Calculated properties

| compound | case | method | remark | result |
|---|---|---|---|---|
| MoO2Cl2 adsorbed on AlN(10-10), with one NH2 on each top Al and one H on each top N | coverage 1.08 per nm², intact | RPBE-D3//r2SCAN+rVV10 | not checked against measurements | adsorption energy, negative when adsorption is favourable -1.50 eV |
| WF6 adsorbed on α-cristobalite SiO2(101) with 4.9 NH2 per nm² | coverage 0.61 per nm², intact | HSE06-D3//r2SCAN+rVV10 | not checked against measurements; the surface is metastable, as it has a lower form | adsorption energy, negative when adsorption is favourable -0.90 eV |
| C₆H₆* on Si-terminated Mo₃Si(110) precovered with 17.7 Si*/nm² | slab area 1.35 × 10⁻¹⁴ cm² per cell | rev-vdW-DF2 | this method missed its lab check on clean surfaces; the search may have missed a lower arrangement of the layer | surface binding energy of the adsorbate, E_b (negative if bound) -0.64 eV; adsorption energy difference from the bare surface (positive if weaker) -0.11 eV |
| EtSH adsorbed on bare 4H-SiC(11-20) | molecular adsorbate, areal density 0.93 nm⁻² | RPBE-D3//r2SCAN+rVV10 | the same calculation in r2SCAN+rVV10 missed its lab check; at best metastable, as a reacted form is lower in r2SCAN+rVV10 | adsorption energy, negative when adsorption is favourable -1.45 eV |